Calculated properties

We ran r2SCAN+U shifted to the HSE06 gap on LiCeSnBr6 (P-31c) and found that its static index of refraction (electronic only) is 1.94, its clamped-ion dielectric permittivity ε(∞) is 3.75, its refractive index at 589 nm is 1.99, its optical anisotropy Δn in the long-wavelength limit is 0.014, its birefringence value (Δn) at λ = 589 nm is 0.013 and its Abbe number (νd) is 23. When ordered Na1.5Li0.5ZrSe3 (C2/m) is calculated with r2SCAN shifted to the HSE06 gap, the static index of refraction (electronic only) is 2.63, the clamped-ion dielectric permittivity ε(∞) is 6.94, the refractive index at 589 nm is 3.07, the optical anisotropy Δn in the long-wavelength limit is 0.227, the birefringence value (Δn) at λ = 589 nm is 0.463 and the photon energy at which the direct absorption coefficient reaches 1 μm⁻¹ is 2.50 eV.